{"compound": "α-cristobalite SiO2(101) with 4.9 single silanols per nm²", "system": "band of the O-H stretch of hydrogen-bonded OH bonded to Si (the lower in wavenumber of 2 such; one mode per cell) at the reacting site after the step Mg-O-H* + Hf(NMe2)4 → Mg-O-Hf(NMe2)3* + HNMe2 (earlier: MgCp2 binds at O-H and loses Cp as CpH, then H2O replaces the grafted group's Cp with OH, releasing CpH), 1.6 nm² cell", "method": "rev-vdW-DF2", "remark": "such values missed their lab check in r2SCAN+rVV10; the product may have lower forms", "harmonic wavenumber [cm-1]": 2670}